At the r²SCAN level, AlGe14Si (F-43m) shows a shear modulus of 41 GPa and a Young's modulus of 103 GPa. According to r²SCAN, CuVMoO5(TeO3) (P21/c) has a shear modulus of 14 GPa and a Young's modulus of 36 GPa. At the r2SCAN+rVV10 level, CsBa2Sr(CN2)(N3)F4 (Cmme) shows a shear modulus of 17 GPa and a Young's modulus of 46 GPa. According to PBEsol, LuTi30C31 (R-3) has a shear modulus of 181 GPa and a Young's modulus of 442 GPa. According to r²SCAN, Ta2Co3IrGa2 (P-4m2) has a shear modulus of 92 GPa and a Young's modulus of 242 GPa. At the r²SCAN level, Ti3Pt2CuInSn2 (Imm2) shows a shear modulus of 61 GPa and a Young's modulus of 158 GPa. At the r2SCAN+rVV10 level, SrLa3Si4 (Imm2) shows a shear modulus of 44 GPa and a Young's modulus of 108 GPa. At the r2SCAN+rVV10 level, Rb2Sr2Nb3O10 (I4/mmm) shows a shear modulus of 54 GPa and a Young's modulus of 140 GPa. At the r²SCAN level, MnFeOs3 (Cmcm) shows a shear modulus of 150 GPa and a Young's modulus of 379 GPa. According to r²SCAN, Rb2LiVO4 (Cmc21) has a shear modulus of 9.5 GPa and a Young's modulus of 26.4 GPa. According to r²SCAN, Th4TiN5 (Immm) has a shear modulus of 101 GPa and a Young's modulus of 258 GPa. According to r²SCAN, Ti2CrTc3 (Cmmm) has a shear modulus of 103 GPa and a Young's modulus of 269 GPa. At the r²SCAN level, MgNiAl2 (P4/mmm) shows a shear modulus of 38 GPa and a Young's modulus of 101 GPa. According to r²SCAN, NiGa4 (I4/mmm) has a shear modulus of 20 GPa and a Young's modulus of 55 GPa. According to r2SCAN+rVV10, Sr4Al6O13 (I-43m) has a shear modulus of 28 GPa and a Young's modulus of 76 GPa. At the r2SCAN+rVV10 level, Ba40ZrBi15O16 (I4/mmm) shows a shear modulus of 16 GPa and a Young's modulus of 43 GPa. At the r²SCAN level, ScNi6Ge4 (P-6m2) shows a shear modulus of 57 GPa and a Young's modulus of 154 GPa. According to r²SCAN, D03 TaW3 has a shear modulus of 128 GPa and a Young's modulus of 335 GPa. According to r²SCAN, Ac6MoO12 (R-3) has a shear modulus of 46 GPa and a Young's modulus of 123 GPa. At the r²SCAN level, Tl3YF6 (P21/c) shows a shear modulus of 8 GPa and a Young's modulus of 21 GPa. At the r2SCAN+U level, RbNdF4 (R-3m) shows a shear modulus of 26 GPa and a Young's modulus of 67 GPa. According to r²SCAN, RbAl6Si2F27 (P63/mmc) has a shear modulus of 27 GPa and a Young's modulus of 62 GPa. According to r²SCAN, Sr5Cu12HgSi6Se24 (C2) has a shear modulus of 17 GPa and a Young's modulus of 44 GPa. At the r²SCAN level, Au2As3 (C2/m) shows a shear modulus of 24 GPa and a Young's modulus of 64 GPa.